According to PET-OMat-S (machine-learned potential), orthorhombic Sc₃GeS₂ [Immm] has a ΔHf of -1.55 eV atom⁻¹.
According to DFT-r2SCAN, tetragonal LaIr₂Al₂ [P4/nmm] has a ΔHf of -0.97 eV atom⁻¹.
According to DFT-PBEsol, tetragonal V₇Ge [I4/mmm] has a ΔHf of -0.14 eV atom⁻¹.
According to BEEF-vdW, SnGe3Si9C [Cm] (remark: doubtful: it includes the strain energy of another functional's geometry) has a ΔHf of 0.18 eV atom⁻¹.